First-principles data

| Compound | Symmetry | Case | Theory | Remark | Result | observed |
|---|---|---|---|---|---|---|
| Bi$_3$GaO (bismuth gallium oxide) | Pm$\bar{3}$m, no. 221 | - | HSE06 hybrid DFT | - | calculated band gap 0.00 eV | - |
| CuNb$_2$S$_5$O | P1, no. 1 | uniaxial [010] strain of +4.5%, laterally clamped | r2SCAN+rVV10 | - | density of states within about 0.2 eV of the Fermi level 0.271 states/eV per atom; energy relative to the unstrained cell 11.20 meV/atom; uniaxial stress, positive in tension 3.791 GPa | - |
| InGaO$_3$ (indium gallium oxide) | Pcca, no. 54 | keeping the BiGaO$_3$ lattice | WC | - | calculated smallest direct gap 0.695 eV | unstrained InGaO3 (β-Ga2O3 type, C2/m): band gap 3.3 eV (approximate) |
| ordered AlP$_{0.5}$Sb$_{0.5}$ | Cm, no. 8 | - | HSE06 hybrid DFT | - | calculated band gap 1.42 eV | - |
| Hf$_4$AsSnN$_2$ | P$\bar{6}$m2, no. 187 | - | OFR2 | - | volume 15.7 Å³/atom | - |
| SrO2 | C2/c | - | r2SCAN meta-GGA | - | lattice constant a 7.253 Å; lattice constant b 3.824 Å; lattice constant c 7.454 Å; density 4.386 g/cm³; mean distance to the nearest neighbour 1.854 Å; β of the conventional cell 118.8 ° | SrO2 (tetragonal, I4/mmm): density 4.7 g/cm³ |
| Ag-Zn-In-Ga compound Ag$_4$Zn$_2$InGa | Cmmm, no. 65 | uniaxial strain ε = -0.75% along [001] | DFT (PBEsol) | - | lowest optical phonon at the zone centre (negative if imaginary) 29.84 cm⁻¹ | - |
| In$_2$Al$_4$P$_5$As | P3m1, no. 156 | - | r2SCAN meta-GGA | doubtful | lattice thermal conductivity along the c axis at 300 K 12.57 W/(m K) | - |